{"compound": "cubic rhenium(VI) oxide", "space_group": "Pm-3m", "system": "r2SCAN structure", "method": "r2SCAN + Boltzmann transport with a constant mean free path", "remark": "not checked against measurements", "transverse orbital magnetoresistance Δρ/ρ at Bλ = 100 T nm (averaged over three axes) [%]": 0.36, "transverse orbital magnetoresistance Δρ/ρ at Bλ = 1000 T nm (averaged over three axes) [%]": 12, "longitudinal orbital magnetoresistance Δρ/ρ at Bℓ = 100 T nm, averaged over three axes [%]": 0.089, "longitudinal orbital magnetoresistance Δρ/ρ at Bℓ = 1000 T nm, averaged over three axes [%]": 1.9}